DFT results

r²SCAN+rVV10 predicts that Cr2AlB [P63/mmc] (-0.8% uniaxial strain along [11-20]) has an atomic volume of 11 Å^3/atom.
PET-OMat-S (machine-learned potential) gives tetragonal Ga2Ir2Gd [I4/mmm] an atomic volume of 18 Å^3/atom.
HSE06 gives tetragonal Ti3TaCN3 [P4mm] an atomic volume of 10 Å^3/atom.
r2SCAN gives Li2GeSe2Te [Imm2] an atomic volume of 26 Å^3/atom.